MACE-MPA-0 (machine-learned potential) run on RuPt2CoGe2 (P-6m2) finished: G_H = 19.10 GPa, Young's modulus E in the Hill approximation = 55.58 GPa, single-crystal elastic constant C11 = 254.8 GPa, single-crystal elastic constant C12 = 243.2 GPa, single-crystal elastic constant C13 = 151.2 GPa, single-crystal elastic constant C33 = 260.9 GPa